interstitial La in amorphous SiOCN containing 11% H, charge state +1, averaged over cells by HSE06 on r2SCAN geometries (remark: not checked against measurements; the glass is a bond-switching model; a lower path may be missing) => barrier to diffuse 10 Å from its lowest-energy site 3.91 eV
NF3/a-SiO2 with 4.1 surface OH groups per nm², molecular adsorption, coverage 0.69 nm⁻² by r2SCAN+rVV10 (remark: this method missed its lab check; one small patch, and a learned potential made the glass; the surface is metastable, as it has a lower form; at best metastable, as a reacted form is lower in r2SCAN+rVV10) => E_slab+ads − E_slab − E_ads,free -0.38 eV
AlN(10-10) slab with a single H adsorbed on every top-layer N and a single NH2 on every top-layer Al, band of the Al-N stretch of NH2 bonded to Al and Hf (mixed with the motion of the slab's own bonds; one mode per cell) at the reacting site after the step N-H* + Hf(NMe2)4 → N-Hf(NMe2)3* + HNMe2, cell area 0.9 nm² by DFT-PBEsol (remark: not checked against measurements; the product may have lower forms) => IR intensity per cell from the dynamic dipole normal to the surface 19 km/mol
the reaction Al(CH3CH(CH2)CH3)* → Al* + CH3CH(CH2)CH3* on Al-terminated Al3Ti(110) by r2SCAN+rVV10//rev-vdW-DF2 (remark: the same calculation in rev-vdW-DF2 missed its lab check) => intrinsic activation energy of the surface step, from the adsorbed reactant 1.25 eV
clean W(110), MoCl5 adsorbed on a full inhibitor layer of bis(dimethylamino)dimethylsilane (bound by SiMe2(NMe2)2 → SiC4H12N* + C2H6N*; 1.3 per nm²), less one molecule per cell,, supercell area 1.48 nm², p_gas = 10 Pa by transition-state theory on rev-vdW-DF2//r2SCAN+rVV10 (remark: not checked against measurements; with estimated vibrations) => log₁₀ of the equilibrium fractional surface coverage of the undissociated molecule at 400 °C, reactions excluded 0.0
Ti2AlC (P63/mmc, hexagonal), Co at an interstitial site (Co_{i}) by optB86b-vdW on r2SCAN geometries (remark: not checked against measurements) => solution energy of Co relative to bulk Co 0.61 eV
a shorted capacitor of polar (Pca21) Hf0.5Zr0.5O2 (001) between W(110) electrodes, 8 cation planes thick, ordered alloy, bcc W strained to fit the film, abrupt single-domain model, polarization counted from cubic fluorite, with La in place of all the outermost cations and 1/2 O removed for each outermost cation at its top interface, polarized away from the top interface, planes counted from the interface that the polarization points away from by r2SCAN+rVV10 (remark: not checked against measurements) => DOS(EF) of cation plane 1 0.058 per eV per cation, DOS(EF) of cation plane 2 0.0019 per eV per cation, DOS(EF) of cation plane 3 0.00013 per eV per cation, DOS(EF) of cation plane 4 1.3e-05 per eV per cation, DOS(EF) of cation plane 5 4.7e-05 per eV per cation, DOS(EF) of cation plane 6 0.00061 per eV per cation
the gas-phase dissociation CH2=C=O → CH2C + O, parent molecule: ketene by r2SCAN-D4//ωB97X-D3(BJ) (remark: not checked against measurements) => energy required to break the bond at T = 0 K 7.61 eV